Calculated properties

Hf2SnSe6 (C2/m), sheet, 2 layers
functional: optB86b-vdW
ionisation energy: 5.91 eV

AlCuSeTe (Cc), (010) slab, d_slab = 16.3 Å
functional: DFT (r2SCAN)
ionisation energy: 5.35 eV

MoTe2 (molybdenum ditelluride), two-dimensional crystal
functional: HSE12
ionisation energy: 5.39 eV

Ge2STe (R3m), (11-20) slab, d_slab = 4.0 Å
functional: revTPSS
ionisation energy: 4.91 eV